InGaZnO4 in the amorphous phase, In atom (bonded to 6 O; 3.94 Å from the defect) at an O vacancy (charge 0; the missing O was bonded to 3 In and 1 Zn; nearest metals In at 1.7 Å, Zn at 1.7 Å, In at 2.3 Å, In at 2.6 Å and Ga at 3.6 Å); HSE06 on r2SCAN geometries (remark: such values missed their lab check, which had only other elements; a learned potential made the glass; the sign means little, as η is near 1); ¹¹⁵In quadrupolar coupling constant C_Q 331 MHz